DFT (r2SCAN) gives the (11-21) surface of LaAuIn (P-62m) (ending in half a plane of AuIn over 2 Au) a work function of 3.53 eV.